Computed values

crystal & space group & system & theory & remark & EA [eV] \\
\hline
(110)-oriented cesium sodium iron chloride double perovskite surface & Fm$\bar{3}$m, no. 225 & 14.5 Å film & HISS & - & 4.5 \\
Sc2InAlN4 & P4mm & (110) surface, 8.9 Å film & r2SCAN+D3(BJ) & - & 2.7 \\
rhombohedral cadmium dibromide (CdBr$_2$) & R$\bar{3}$m, no. 166 & 2D sheet, 1 layer & rVV10 & - & 4.3 \\
(010)-oriented monoclinic InGa$_2$P$_2$Sb surface & Cm, no. 8 & 8.2 Å film & sX-LDA & - & 4.1 \\
SnPtO4 & C2/m & sheet, 3 layers & r2SCAN+D3(BJ) & - & 5.2 \\
(110)-oriented tetragonal In$_2$SnSe surface & I$\bar{4}$2d, no. 122 & 6.7 Å film & WC & - & 4.2 \\
(001)-oriented tetragonal PbSnSe$_2$ surface & P4/nmm, no. 129 & 12.1 Å film & mBEEF & - & 3.3 \\
(010)-oriented monoclinic SrYCuS$_3$ surface & P2$_1$/m, no. 11 & 7.7 Å film & DFT (PBEsol) & - & 3.1 \\
(11$\bar{2}$0)-oriented rhombohedral PbSnSSe surface & R3m, no. 160 & 10.5 Å film & r2SCAN+rVV10 & doubtful: the cells may differ in a second way, such as a distortion that only some of them made, so their differences needn't come from the stated change & 3.8 \\
(010)-oriented orthorhombic WSnS$_3$Te surface & Imm2, no. 44 & 8.7 Å film & MVS & - & 4.6 \\
(010)-oriented monoclinic Ga$_2$AlBAs$_4$ surface & Cm, no. 8 & 7.7 Å film & DFT (PBEsol) & - & 4.4 \\
Tl2ZrBr6 & R-3 & sheet, 3 layers & r2SCAN+rVV10 & - & 4.0 \\
(100)-oriented monoclinic Ba$_2$SbSnP surface & P2$_1$/m, no. 11 & 7.4 Å film & DFT (PBEsol) & - & 2.7 \\
rhombohedral indium sesquitelluride (In$_2$Te$_3$) & R$\bar{3}$c, no. 167 & (0001) face, 10.0 Å film & HSE03 & doubtful: this k-mesh is coarse for a metal & 5.3 \\
SiAsS & - & neutral Si vacancy in a sheet, 36-atom cell & DFT (PBEsol) & - & 4.8 \\
monoclinic WMoS$_3$Se & C2/m, no. 12 & 2D sheet, 3 layers & r2SCAN+rVV10 & doubtful & 4.0 \\
(11$\bar{2}$0)-oriented trigonal CsPbBiCl$_6$ surface & P312, no. 149 & 11.0 Å film & PBEsol+D3(BJ) & - & 3.7 \\
(010)-oriented monoclinic HgZn$_4$SeTe$_4$ surface & Cm, no. 8 & 6.4 Å film & DFT (PBEsol) & - & 3.7 \\
trigonal ScAgP$_2$Se$_6$ & P$\bar{3}$1c, no. 163 & 2D sheet, 3 layers & rVV10 & - & 4.3 \\
(11$\bar{2}$0)-oriented rhombohedral CsLiTlBi surface & R3m, no. 160 & 9.8 Å film & HSE12 & - & 2.4 \\
(010)-oriented monoclinic Pb$_5$S$_2$SeTe$_2$ surface & C2/m, no. 12 & 4.4 Å film & DFT-LDA & - & 3.5 \\
(100)-oriented tetragonal BaCdAsF surface & P4/nmm, no. 129 & 6.6 Å film & WC & - & 2.7 \\
La2ReO5 & I4/m & (100) surface, 8.9 Å film & HSE06 hybrid DFT & - & 1.6 \\
(010)-oriented monoclinic LaScNiS$_3$ surface & P2$_1$/m, no. 11 & 3.7 Å film & HSE06 hybrid DFT & - & 2.9 \\
trigonal barium hydride nitride (Ba$_2$NH) & P$\bar{3}$m1, no. 164 & (11$\bar{2}$0) face, 5.8 Å film & SCAN & - & 1.1 \\
(100)-oriented tetragonal CuIn$_2$AsSe$_2$ surface & I$\bar{4}$m2, no. 119 & 8.4 Å film & r2SCAN meta-GGA & - & 4.4 \\
(110)-oriented orthorhombic CuGe$_3$As$_4$ surface & Pmn2$_1$, no. 31 & 10.4 Å film & HSE06 hybrid DFT & - & 4.5 \\
(010)-oriented monoclinic Ca$_5$MgS$_6$ surface & C2/m, no. 12 & 17.7 Å film & DFT-LDA & - & 2.5 \\
(010)-oriented monoclinic Sc$_5$GaN$_6$ surface & C2/m, no. 12 & 9.4 Å film & DFT-LDA & - & 3.1 \\
monoclinic InTaOBr$_4$ & C2, no. 5 & 2D sheet, 4 layers & HSEsol+SOC & - & 5.1 \\
(100)-oriented tetragonal Al$_4$PAs$_2$Sb surface & I$\bar{4}$2m, no. 121 & 14.4 Å film & DFT-LDA & - & 4.9 \\
(100)-oriented monoclinic Rb$_2$HOCl surface & P2$_1$/m, no. 11 & 12.5 Å film & DFT (PBEsol) & - & 1.0 \\